Computed values

- Ni3N (P6322): SOGGA density of states within about 0.4 eV of the Fermi level 0.699 states/eV per atom
- La2AlSi (Pmc21): r2SCAN+rVV10+SOC formation energy -0.65 eV/atom
- Sr7H12Br2 (P-6), neutral Br vacancy (23-fold site), 63-atom cell, from the pure elements: HSE06 (remark: doubtful: a label or description may not fit the structure that was computed) formation energy 4.06 eV
- W2Mo3Se10, P substituting for Se (site 2 of 5) in a sheet, 1 in 20: LDA electron affinity 5.50 eV
- YSc3Ge8 (yttrium scandium germanide) (C222): MACE-MPA-0 (machine-learned potential) volume 20.4 Å³/atom
- MgZr3 intermetallic (Pmmn): r2SCAN-L density of states within about 0.4 eV of the Fermi level 1.102 states/eV per atom
- YSc5Ga2N8 (yttrium scandium gallium nitride) (Cm), Si_Ga (6-fold site), 1-in-6 replacement: r²SCAN (remark: doubtful: a label or description may not fit the structure that was computed) mean distance from the doped site to its 6 nearest neighbours 2.145 Å
- Ca3Mg7Zn4 intermetallic (C2/m): HSE06 density of states within about 0.4 eV of the Fermi level 0.463 states/eV per atom
- As4 Ga4 In1 P1 (Imm2): PBEsol+D3 computed band gap 0.44 eV
- Cd4S3Te (R3m): r²SCAN lattice constant a 4.271 Å, lattice constant c 41.98 Å
- HfPdIn intermetallic (P-62m): GGA-PBEsol formation energy -0.58 eV/atom
- SrZn2P2 (strontium zinc phosphide) (I4/mmm), (101) face, 11.2 Å thin film: HSE06 electron affinity 3.44 eV
- MnGa5 (I4/mcm): r2SCAN+rVV10 density of states within about 0.4 eV of the Fermi level 0.435 states/eV per atom, spin polarisation near the Fermi level -47.44 %, largest spin moment on one atom 2.857 μB
- Sr2ScAgTe4 (strontium scandium silver telluride) (P2/m): r²SCAN volume 31.9 Å³/atom
- chalcopyrite-type ZnSnSb2, Ta_Sn, 1-in-8 replacement: HSE06 (remark: doubtful: it includes the strain energy of another functional's geometry) substitution energy 2.25 eV
- Ru5Pt4 intermetallic (I4/mmm), Fe_Pt, 1-in-12 replacement: GGA-PBEsol substitution energy 0.20 eV